formula & symmetry & case & theory & remark & result \\
\hline
BaCuN & C2/c & r²SCAN geometry, b < c < a setting & LAK & its Fermi surface is small, so slight doping could change this greatly; it has a gap, or nearly one, in some functional, so may be no metal & ρλ product (constant mean free path, from the direction-averaged conductivity) 1930 ×10⁻¹⁶ Ω m² \\
HfMo2 & P63/mmc & after r2SCAN structural relaxation & LAK & - & ρλ along the a axis at constant λ 14.8 ×10⁻¹⁶ Ω m²; product of bulk resistivity and electron mean free path for current along c, with constant mean free path 17.1 ×10⁻¹⁶ Ω m²; ρλ product (constant mean free path, from the direction-averaged conductivity) 15.5 ×10⁻¹⁶ Ω m² \\
Sc9Ni5Ge8 & Immm & relaxed using the r2SCAN functional, a the shortest axis and c the longest & LAK & - & ρλ along the a axis at constant λ 14.2 ×10⁻¹⁶ Ω m²; ρ₀λ product along b (constant mean free path approximation) 37.7 ×10⁻¹⁶ Ω m²; product of bulk resistivity and electron mean free path for current along c, with constant mean free path 59.4 ×10⁻¹⁶ Ω m²; ρλ product (constant mean free path, from the direction-averaged conductivity) 26.4 ×10⁻¹⁶ Ω m² \\
Al2CuMg & Cmcm & - & hybrid DFT (HSE06) & not checked against measurements & ρλ along the a axis at constant λ 11.2 ×10⁻¹⁶ Ω m²; ρ₀λ product along b (constant mean free path approximation) 16.0 ×10⁻¹⁶ Ω m²; product of bulk resistivity and electron mean free path for current along c, with constant mean free path 10.6 ×10⁻¹⁶ Ω m²; orientation-averaged ρ₀λ figure of merit in the constant-mean-free-path approximation 12.2 ×10⁻¹⁶ Ω m² \\
hcp Cd & - & after r2SCAN structural relaxation & r2SCAN+SOC & - & ρλ along the a axis at constant λ 12.4 ×10⁻¹⁶ Ω m²; product of bulk resistivity and electron mean free path for current along c, with constant mean free path 12.6 ×10⁻¹⁶ Ω m²; ρλ product (constant mean free path, from the direction-averaged conductivity) 12.5 ×10⁻¹⁶ Ω m² \\
hexagonal MoP & - & after r2SCAN structural relaxation & hybrid DFT (HSE06) & - & ρλ along the a axis at constant λ 13.3 ×10⁻¹⁶ Ω m²; product of bulk resistivity and electron mean free path for current along c, with constant mean free path 9.70 ×10⁻¹⁶ Ω m²; ρλ product (constant mean free path, from the direction-averaged conductivity) 11.8 ×10⁻¹⁶ Ω m² \\
Heusler Au2ScAl & - & after r2SCAN structural relaxation & r2SCAN+SOC & - & resistivity–mean free path product, constant-λ approximation 10.8 ×10⁻¹⁶ Ω m² \\
YNiGa & Pnma & r2SCAN-relaxed structure, b < a < c & DFT (PBEsol) & - & ρλ along the a axis at constant λ 14.7 ×10⁻¹⁶ Ω m²; ρ₀λ product along b (constant mean free path approximation) 12.7 ×10⁻¹⁶ Ω m²; product of bulk resistivity and electron mean free path for current along c, with constant mean free path 22.8 ×10⁻¹⁶ Ω m²; ρλ product (constant mean free path, from the direction-averaged conductivity) 15.8 ×10⁻¹⁶ Ω m² \\